crystal	symmetry	case	theory	result
tetragonal Zr₅N₄	I4/m, no. 87	(0 0 1) surface	DFT-r2SCAN	workfunction 2.65 eV
rhombohedral Pd₃NiCaO₈	R-3m, no. 166	neutral point defect V_O	DFT-r2SCAN	total magnetic moment change ΔM upon vacancy formation 0.00 μ_B
orthorhombic In₂CaSe₄	Fddd, no. 70	(1 1 0) surface	r²SCAN+rVV10	specific surface energy 0.40 J/m^2
orthorhombic Sn₁₆NiCa₄₇O₁₆	Fmm2, no. 42	-	DFT-r2SCAN	heat of formation -1.77 eV/atom